DFT results

Crystal & System & Functional & Remark & E$_{b}$,n (classical, CC diagram, q = -2 before capture) [eV] & Nonradiative electron capture barrier in the Marcus approximation, charge state -2 before capture [eV] & Hole capture barrier from Marcus theory (initial charge state -3) [eV] \\
\hline
beta-trisilicon tetranitride & substitutional S on the N site, on the N site with 3 Si neighbours at a mean 1.74 Å, net spin 1 μB at charge -2 and 0 μB at charge -3, in a metastable form at charge -3 & r²SCAN & it has rearranged away from the named sites; one charge is never the lowest (negative U); such barriers missed their lab check, and real ones can be far lower & 0.00 & 0.00 & 2.11 \\